Computed values

At the PBE level, a (111)-oriented Al surface (space group Fm-3m, #225) (t_film = 9.3 Å) shows a work function of 4.03 eV. Experimentally, it has a work function of 4.25 eV (single crystal, (111) face, clean surface).